Simulation summary

Compound, Space group, Theory, Remark, Energy of mixing from Ti2TaPd3Ge3 and Ti2TaPd3Si3 in the Amm2 structure [meV/atom]
Pd3TaTi2Si2Ge, "Pm, no. 6", DFT-PBE, doubtful: it includes the strain energy of another functional's geometry, -2.245